Simulation summary

Task: estimate the RPBE result for Y$_{2}$GeSiO$_{7}$ (#8).
Answer: mean electron effective mass 0.50 m_e